Calculated properties

Within r2SCAN, interstitial cobalt (Co_{i}) in CaGdO2 (space group R-3m, No. 166) is found to have a change in total magnetic moment of the cell on adding one Co atom of 0.26 μB.